Simulation summary

## [Fe(H3SiO4)(OH)(H2O)4](aq), octahedral, quintet, ligand bound by 1 O, protonated at O ×3; ligand, in any protonation state: silicate
ωB97M-V/SMD//B3LYP-D4 with no outer waters results
Wiberg bond order of the Fe–O bond to the ligand: 0.19
bond order between iron and coordinated OH⁻ from Wiberg analysis: 0.31
smallest Wiberg bond order among the Fe–OH2 bonds: 0.11
WBI_max(Fe–OH₂): 0.14